We ran r2SCAN with HSE06 band edges on a barium-on-copper antisite defect (BaCu) in BaCu2O2 (#141) (in the growth environment that most promotes this defect) (remark: further charges may be stable) and found that its formation energy (charge +1, Fermi level at VBM) is 0.37 eV and its formation energy (charge 0, Fermi level at VBM) is 2.93 eV. When gallium-site magnesium (MgGa) in tetragonal double perovskite Sr2GaSbO6 (in the growth environment that most promotes this defect) is calculated with r2SCAN with HSE06 band edges, the formation energy (charge 0, Fermi level at VBM) is 1.04 eV. We ran r2SCAN with HSE06 band edges on a barium self-interstitial (Ba_i) in Ba2Ga6O11 (#58) (in the growth environment that most promotes this defect) (remark: further charges may be stable) and found that its formation energy (charge +2, Fermi level at VBM) is -3.32 eV. When oxygen-site carbon (CO) in SrSiO3 (#221) (in the growth environment that most promotes this defect) is calculated with r2SCAN with HSE06 band edges (remark: further charges may be stable), the formation energy (charge +2, Fermi level at VBM) is 0.50 eV. When nitrogen-site sulfur (SN) in InN (at the chemical potentials of the host's decomposition phases) is calculated with r2SCAN with HSE06 band edges (remark: further charges may be stable; Its formation energy is below zero at every Fermi level, so either the crystal takes up this defect in bulk, or a competing phase that would limit it isn't listed), the formation energy (charge +1, Fermi level at VBM) is -0.98 eV and the formation energy (charge 0, Fermi level at VBM) is -0.31 eV. We ran r2SCAN with HSE06 band edges on Gd on Zn's site in MgZnO2 (R-3m) (in the growth that favours it most) and found that its formation energy (charge +1, Fermi level at VBM) is -1.58 eV and its formation energy (charge 0, Fermi level at VBM) is 2.87 eV. We ran r2SCAN with HSE06 band edges on strontium-site gadolinium (Gd_Sr) in Sr5V3O12F (#176) (Wyckoff site 6h, x = 0.01, y = 0.25, z = 0.25, growth conditions giving the lowest defect formation energy) (remark: further charges may be stable) and found that its formation energy (charge +1, Fermi level at VBM) is -3.57 eV and its formation energy (charge 0, Fermi level at VBM) is 1.11 eV. When yttrium-site hafnium (HfY) in Y6SeO12 (#148) (at the chemical potentials of the host's decomposition phases) is calculated with r2SCAN with HSE06 band edges (remark: further charges may be stable), the formation energy (charge +1, Fermi level at VBM) is -1.38 eV. When a vanadium-on-tellurium antisite defect in LiVO2(TeO3) (#19) (in the growth environment that most promotes this defect) is calculated with r2SCAN with HSE06 band edges, the formation energy (charge +1, Fermi level at VBM) is -1.22 eV, the formation energy (charge 0, Fermi level at VBM) is 1.35 eV and the formation energy (charge -1, Fermi level at VBM) is 4.21 eV. We ran r2SCAN with HSE06 band edges on Mn on Cu's site in CaCuSF (P4/nmm) (in the growth that favours it most) and found that its formation energy (charge +1, Fermi level at VBM) is -0.10 eV. When niobium-site tantalum (TaNb) in B-Nb2O5 (in the growth environment that most promotes this defect) is calculated with r2SCAN with HSE06 band edges (remark: further charges may be stable), the formation energy (charge 0, Fermi level at VBM) is 0.01 eV. We ran r2SCAN with HSE06 band edges on a tin-on-aluminum antisite defect (SnAl) in Al4SnO7 (#31) (Wyckoff position 4b at (0.24, 0.67, 0.01), most favourable chemical potential limit for the defect) and found that its formation energy (charge +1, Fermi level at VBM) is -0.90 eV.